BiLuLi2Te4 (P2/m) by AM05 → formation energy -0.85 eV per atom
VTe2 (P6_3mc) by SevenNet-l3i5 (machine-learned potential) (remark: doubtful: it includes the strain energy of another functional's geometry) → formation energy -0.32 eV per atom
AgZr2Hf (P4/mmm) by DFT-PBEsol → formation energy -0.10 eV per atom
D019 AlZr3 by PET-OMAD-S (machine-learned potential) → formation energy -0.29 eV per atom
Nb2WC3 (Amm2) by DFT-PBEsol → formation energy -0.20 eV per atom
GaLiTe2 (P3m1) by revTPSS (remark: doubtful: it includes the strain energy of another functional's geometry) → formation energy -0.30 eV per atom
In2BAs2Sb (Imm2) by DFT-r2SCAN → formation energy -0.08 eV per atom
MnV2Ta (Immm) by TM → formation energy -0.15 eV per atom